Computed values

When Ga2PbBr6 in R3 (-4.5% biaxial strain in the (0001) plane) is calculated with r2SCAN+D3(BJ), the calculated bandgap energy is 3.14 eV.
When Ba2PtAu in Amm2 (at 1.5 GPa) is calculated with r2SCAN, the calculated bandgap energy is 0.00 eV.
When Ir2AuZn4 in Cmmm is calculated with WC, the calculated bandgap energy is 0.00 eV.
When MgMn5SSe5 in Cm is calculated with r2SCAN (remark: not the ground state), the calculated bandgap energy is 0.15 eV.
When Ni3In2Au in P6/mmm is calculated with HSE06, the calculated bandgap energy is 0.00 eV.
When Cs2LiAlCl6 in Fm-3m is calculated with DD-r2SCANH, the calculated bandgap energy is 7.32 eV.
When delta-AuSn in P63/mmc is calculated with LDA, the calculated bandgap energy is 0.00 eV. Experiment gives AuSn (P63/mmc) a band gap of 0 eV (B8_1, a metal, no gap).
We ran HSE06 on HfVW2 in F-43m and found that its calculated bandgap energy is 0.00 eV.
We ran HSE06 on HfPtPdCu in I-4m2 (+0.8% biaxial strain in the (001) plane) and found that its calculated bandgap energy is 0.00 eV.
We ran SCAN on GaAl2As2Sb in Cm and found that its calculated bandgap energy is 1.10 eV.
When Sn6Se5Te in C2/m (on the lattice of Pb6Se5Te) is calculated with HISS+SOC (remark: doubtful: the gap is so narrow that the bands may be crossed or inverted), the calculated bandgap energy is 0.13 eV.
We ran HSE06 on SrMgLaIn in P4mm and found that its calculated bandgap energy is 0.00 eV.
When MoAl5 in P-62m is calculated with HISS, the calculated bandgap energy is 0.00 eV.
We ran HSE06 on ZrTiCoPd in P4mm and found that its calculated bandgap energy is 0.00 eV.
When ZnN2F2 in C2/m is calculated with HSE06+D3(BJ), the calculated bandgap energy is 7.27 eV.
When In2BP3 in Imm2 is calculated with ωB97X (remark: doubtful: the run may have ended in a false, metastable or unconverged electronic or spin state), the calculated bandgap energy is 5.51 eV.